Task: estimate the r²SCAN result for Sr5Ga6O14 (P21/c).
Answer: theoretical density 4.93 g/cc, formation energy with respect to competing phases 4 meV per atom and crystal binding energy relative to isolated atoms 5.19 eV/atom

Q: What does r²SCAN give for Be2Sn2As3P (C2)?
A: The theoretical density is 4.91 g/cc, the formation energy with respect to competing phases is 3 meV per atom and the crystal binding energy relative to isolated atoms is 3.52 eV/atom.

Task: estimate the r²SCAN result for hexagonal close-packed Pd.
Answer: theoretical density 11.75 g/cc, formation energy with respect to competing phases 33 meV per atom, crystal binding energy relative to isolated atoms 4.07 eV/atom and DOS at the Fermi level 1.37 per eV per atom
In experiments on Pd (Fm-3m), the density is 12.02 g/cm³ (wrought metal) and the cohesive energy is 376 kJ/mol, or 3.9 eV per atom (0 K).

Q: What does r²SCAN give for Ca4Al2Si2O11 (C2)?
A: The theoretical density is 3.62 g/cc, the formation energy with respect to competing phases is 34 meV per atom and the crystal binding energy relative to isolated atoms is 6.24 eV/atom.

Q: What does r²SCAN give for CuCrSe2 (R3m)?
A: The theoretical density is 5.95 g/cc, the formation energy with respect to competing phases is 37 meV per atom and the crystal binding energy relative to isolated atoms is 3.69 eV/atom.

Task: estimate the r2SCAN+rVV10 result for wurtz-stannite Ag2CdGeS4.
Answer: theoretical density 4.86 g/cc, formation energy with respect to competing phases -9 meV per atom and crystal binding energy relative to isolated atoms 3.43 eV/atom
Experiment gives it a density of 4.8334 g/cm³ (orthorhombic, Pmn2_1, X-ray density).

Task: estimate the r²SCAN result for Th6PdC4 (Cmcm).
Answer: theoretical density 10.89 g/cc, formation energy with respect to competing phases -10 meV per atom, crystal binding energy relative to isolated atoms 6.86 eV/atom and DOS at the Fermi level 0.73 per eV per atom

Q: What does r²SCAN give for Ba3Ti3O6(BO3)2 (P31m)?
A: The theoretical density is 4.95 g/cc, the formation energy with respect to competing phases is 12 meV per atom and the crystal binding energy relative to isolated atoms is 6.55 eV/atom.